InTl<sub>3</sub>S<sub>4</sub> (space group #97) / DFT-PBEsol (remark: doubtful: the cell and its end members may not have kept one structure) / energy of mixing from TlS and InS in the I4/mcm structure: 94.90 meV/atom
In<sub>3</sub>TlS<sub>4</sub> (space group #121) / vdW-DF (remark: doubtful: the cell and its end members may not have kept one structure) / energy of mixing from TlS and InS in the I4/mcm structure: 98.04 meV/atom